First-principles data

Task: estimate the r2SCAN result for ZrNi4Ga3 (R-3m).
Answer: plasma frequency 4.92 eV, rms Fermi velocity 4.39 ×10⁵ m/s, resistivity times mean free path 9.87 ×10⁻¹⁶ Ω m², lowest plasma frequency 4.37 eV, highest plasma frequency 5.18 eV and resistivity times mean free path along best axis 9.17 ×10⁻¹⁶ Ω m²

Q: What does r2SCAN give for Sr2Pt2O7 (Fd-3m)?
A: The plasma frequency is 1.15 eV, the rms Fermi velocity is 1.87 ×10⁵ m/s, the resistivity times mean free path is 75.0 ×10⁻¹⁶ Ω m² and the spin polarisation of current is -99 %.

Q: What does r2SCAN give for orthorhombic SrCuSi2 (Pnma, No. 62)?
A: The plasma frequency is 3.10 eV, the rms Fermi velocity is 4.87 ×10⁵ m/s, the resistivity times mean free path is 26.1 ×10⁻¹⁶ Ω m², the lowest plasma frequency is 2.04 eV, the highest plasma frequency is 4.38 eV and the resistivity times mean free path along best axis is 13.6 ×10⁻¹⁶ Ω m².

Q: What does r2SCAN give for tetragonal YPt3P (I4mm, No. 107)?
A: The plasma frequency is 3.97 eV, the rms Fermi velocity is 5.47 ×10⁵ m/s, the resistivity times mean free path is 17.6 ×10⁻¹⁶ Ω m², the lowest plasma frequency is 3.96 eV, the highest plasma frequency is 3.97 eV and the resistivity times mean free path along best axis is 16.4 ×10⁻¹⁶ Ω m².

Task: estimate the r2SCAN result for Pd8Sn2Sb (C2/m).
Answer: plasma frequency 5.14 eV, rms Fermi velocity 6.55 ×10⁵ m/s, resistivity times mean free path 13.0 ×10⁻¹⁶ Ω m², lowest plasma frequency 4.53 eV, highest plasma frequency 5.61 eV and resistivity times mean free path along best axis 11.3 ×10⁻¹⁶ Ω m²

Task: estimate the r2SCAN result for LiMgPtSb (F-43m).
Answer: plasma frequency 2.56 eV, rms Fermi velocity 6.94 ×10⁵ m/s and resistivity times mean free path 56.5 ×10⁻¹⁶ Ω m²

Task: estimate the r2SCAN result for tetragonal Co2FeGa (P4/mmm, No. 123).
Answer: plasma frequency 3.98 eV, rms Fermi velocity 5.26 ×10⁵ m/s, resistivity times mean free path 16.9 ×10⁻¹⁶ Ω m², lowest plasma frequency 0.89 eV, highest plasma frequency 4.83 eV and resistivity times mean free path along best axis 11.4 ×10⁻¹⁶ Ω m²

Q: What does r2SCAN give for Ta6NbMo5 (Cmmm)?
A: The plasma frequency is 6.60 eV, the rms Fermi velocity is 5.73 ×10⁵ m/s, the resistivity times mean free path is 7.41 ×10⁻¹⁶ Ω m², the lowest plasma frequency is 5.88 eV, the highest plasma frequency is 7.39 eV and the resistivity times mean free path along best axis is 6.21 ×10⁻¹⁶ Ω m².

Task: estimate the r2SCAN result for orthorhombic Sr5CaAu6 (Immm, No. 71).
Answer: plasma frequency 5.39 eV, rms Fermi velocity 6.67 ×10⁵ m/s, resistivity times mean free path 12.0 ×10⁻¹⁶ Ω m², lowest plasma frequency 5.24 eV, highest plasma frequency 5.59 eV and resistivity times mean free path along best axis 11.4 ×10⁻¹⁶ Ω m²

Task: estimate the r2SCAN result for monoclinic Sc6Pd5Ge (P2/m, No. 10).
Answer: plasma frequency 4.00 eV, rms Fermi velocity 4.39 ×10⁵ m/s, resistivity times mean free path 14.7 ×10⁻¹⁶ Ω m², lowest plasma frequency 3.70 eV, highest plasma frequency 4.27 eV and resistivity times mean free path along best axis 13.1 ×10⁻¹⁶ Ω m²

Task: estimate the r2SCAN result for CaReN2 (P4/mmm).
Answer: plasma frequency 6.67 eV, rms Fermi velocity 9.10 ×10⁵ m/s, resistivity times mean free path 10.1 ×10⁻¹⁶ Ω m², lowest plasma frequency 4.65 eV, highest plasma frequency 7.48 eV and resistivity times mean free path along best axis 7.99 ×10⁻¹⁶ Ω m²

Task: estimate the r2SCAN+rVV10 result for monoclinic LaPd2Bi2 (P2_1/m, No. 11).
Answer: plasma frequency 3.61 eV, rms Fermi velocity 5.26 ×10⁵ m/s, resistivity times mean free path 21.5 ×10⁻¹⁶ Ω m², lowest plasma frequency 2.83 eV, highest plasma frequency 4.09 eV and resistivity times mean free path along best axis 17.4 ×10⁻¹⁶ Ω m²